Computed values

MnCr₂Se₄ (Fd-3m, No. 227) by DFT-HSE06 => formation energy -1.0 eV per atom
Ni₂P₂O₇ (P-31m, No. 162), gap: HSE06, wavelength: 589, thickness: 500 by r2SCAN+U with independent particles and HSE06's gap, at 589 nm => refractive index at 589 nm, if that lies below the direct gap 1.69, birefringence at 589 nm, if that lies below the direct gap 0.038